DFT results

trigonal LaNiPdAl (P-3m1, trigonal); DFT (r2SCAN); 4d orbital population per Pd atom (occupied states) 9.3; palladium 4d band centre (filled states only, Fermi level at zero) -3.62 eV; 3p orbital population per Al atom (occupied states) 2.2; aluminum 3p band centre (filled states only, Fermi level at zero) -2.84 eV
Fr2NbCl6 (Fm-3m); r²SCAN+rVV10 shifted to the HSE06 gap; α_direct at λ = 589 nm 0.00 per μm; ideal solar conversion efficiency of a 0.5 micron thick PV cell without phonon-assisted absorption 8.0 %
triclinic C7H13N3O3 (P-1, triclinic); r²SCAN+rVV10; mean Bader effective charge QB of C 0.79 e; mean Bader effective charge QB of H 0.17 e; mean Bader effective charge QB of O -1.28 e; mean Bader effective charge QB of N -1.29 e
Sr2Pt4ZnGe3 (P-4m2); DFT (r2SCAN); bulk modulus K 111 GPa